Computed values

Formula; System; Method; Remark; Result
hydroxylated MgO(111), with 13.1 bridging OH per nm²; O atom (bonded to O and 3 Mg of the surface) of reacted atomic O (turned into HO2 (with OH from the slab, on Mg)), coverage 1.09 per nm²; r2SCAN ΔSCF on r2SCAN+rVV10 geometries; other products may be lower; O 1s BE shift from the substrate line (initial-state part only) 2.19 eV
decomposition of adsorbed Al(N(CH₃)₂)F₂ to surface-bound Al(N(CH₃)₂)F and one F adatom on the Al-terminated (110) surface of Al₃Ti; -; harmonic transition-state theory on rev-vdW-DF2; this method missed its lab check on barriers; "log10 of the forward rate constant in s⁻¹ at 200 °C 6.7; log10 of the forward rate constant in s⁻¹ at 300 °C 7.8; log10 of the forward rate constant in s⁻¹ at 400 °C 8.6; log10 k_b (s⁻¹ per site, unit coverages) at 300 °C 11.7; log10 of the fraction of gas-phase collisions with the surface that lead to reaction at 300 °C 0.0"